amorphous InZnO_x (In/Zn = 2/1), O atom (bonded to 2 In and 1 Zn; 3.09 Å from the defect) at interstitial H (charge +1; as a hydroxyl; nearest metals In at 2.4 Å, In at 2.7 Å, In at 2.8 Å, In at 2.9 Å and In at 3.3 Å); r2SCAN meta-GGA (remark: such values missed their lab check; a learned potential made the glass); C_Q (e²qQ/h) of ¹⁷O 5.25 MHz; asymmetry η$_Q$ of the quadrupole coupling tensor 0.06